compound & symmetry & case & theory & result & experimental value \\
\hline
RbCuGeS$_3$ & P4cc, tetragonal & (210)-oriented surface & r2SCAN meta-GGA & surface energy 0.25 J/m² & - \\
ScNbN$_2$ & I4$_1$/amd, tetragonal & - & r2SCAN meta-GGA & net magnetic moment 0.00 μB per atom & - \\
magnesium tetraboride & Pnma, orthorhombic & - & HSE06 hybrid DFT & calculated least direct gap 1.16 eV; density 2.54 g/cm³; energy above competing phases -13 meV/atom & density 2.495 g/cm³ (pycnometry) \\
Sc$_4$AsTe$_3$ & Cmmm, orthorhombic & - & r2SCAN meta-GGA & net magnetic moment 0.00 μB per atom & - \\
Pt$_3$B$_2$S$_6$ & P6/m, hexagonal & - & r2SCAN meta-GGA & net magnetic moment 0.00 μB per atom & - \\
Nb$_2$MoO$_3$ & P4/mmm, tetragonal & - & r2SCAN+U, with independent particles & film's extinction coefficient k at 365 nm 1.97; film's refractive index n at 365 nm 2.23 & - \\
AgInSiSe$_4$ & I$\bar{4}$, tetragonal & - & r2SCAN+rVV10 & net magnetic moment 0.00 μB per atom & - \\
L12 ScGa$_3$ & - & - & r2SCAN meta-GGA & resistivity at 300 K 12.6 μΩ cm & - \\
Cu$_3$Au & I4/mmm, tetragonal & - & r2SCAN meta-GGA & spin polarisation of the current, negative for the minority spin 0.00 %; lowest plasma frequency of any direction 7.86 eV; highest plasma frequency of any direction 8.73 eV; resistivity times mean free path 8.2 10⁻¹⁶ Ω m²; resistivity times mean free path, along the best axis 7.3 10⁻¹⁶ Ω m²; resistivity times mean free path, along the worst axis 8.8 10⁻¹⁶ Ω m² & - \\
KGaBiSb2As & Pnma & - & r2SCAN+rVV10 & shear modulus 21 GPa; Young's modulus 50 GPa & - \\
UTaC$_2$ & R$\bar{3}$m, rhombohedral & - & r2SCAN meta-GGA & bulk modulus 224 GPa & - \\
SrThOs$_2$Ir$_2$Si$_4$ & P$\bar{4}$m2, tetragonal & - & Meep, on r2SCAN & contrast of the mask's dense lines 95.9 %; mask's difference in best focus between two pitches 5.9 nm & - \\
Nb$_6$V$_4$O$_{11}$ & P$\bar{3}$m1, trigonal & - & r2SCAN+U & largest atomic moment 2.17 μB; magnetisation 0.00 T; size of the spin polarisation at Fermi level 0.00 %; lead of parallel spins over the best other order -181 meV per magnetic atom & - \\
AgHgZn & I4mm, tetragonal & - & G0W0@r2SCAN & lifetime of electrons at 2 eV by G0W0 17.2 fs; inelastic mean free path of electrons at 2 eV by G0W0 22.5 nm; inelastic mean free path of electrons at 5 eV by G0W0 5.1 nm; lifetime of holes at 2 eV by G0W0 14.5 fs; inelastic mean free path of holes at 2 eV by G0W0 18.4 nm & - \\
Rb$_4$SnO$_4$ & P$\bar{4}$3n, cubic & - & r2SCAN meta-GGA & shear modulus 13 GPa; Young's modulus 36 GPa & - \\
CeTh$_4$O$_{10}$ & I4/mmm, tetragonal & (103)-oriented surface & r2SCAN meta-GGA & surface energy 1.10 J/m² & - \\